First-principles data

- Langmuir–Hinshelwood step MoO₂Cl₂* + Si* → MoO₂Cl* + SiCl* on the (321) surface of Mo precovered with 5.4 Si per nm², supercell area of 1.11 nm²: rev-vdW-DF2 (remark: the barrier may be too low, as DFT didn't follow the whole path) breaking Mo-Cl bond distance at the TS 2.58 Å, TS Cl···Si distance (bond formation) 2.26 Å, modulus of the imaginary harmonic frequency of the transition structure on a rigid slab 33 cm⁻¹, net QTAIM charge on the adsorbate in the transition state -2.28 e, zero-point vibrational energy correction to the forward reaction barrier 0.00 eV